Calculated properties

Y3Si (Pnma), (011) face; r2SCAN meta-GGA; work function 3.1 eV
Ta4NiGa (P4/mcc), (332) surface, no spin; r2SCAN meta-GGA; work function 4.4 eV
Ho2Fe3Al (R-3m), (0001) surface; r2SCAN meta-GGA; work function 3.1 eV
D022 TiAl3, (110) face; r2SCAN meta-GGA; work function 4.2 eV
Cu3Si (P6_3/mmc), (11-20) face; r2SCAN meta-GGA; work function 4.7 eV
Au2RhIn (P4/mmm), (110) face; r2SCAN meta-GGA; work function 4.8 eV
Ca3RuO6 (P2_1/c), (111) face; r2SCAN meta-GGA; work function 5.3 eV
CaNi4P3 (Pnma), (100) face, no spin; r2SCAN meta-GGA; work function 4.6 eV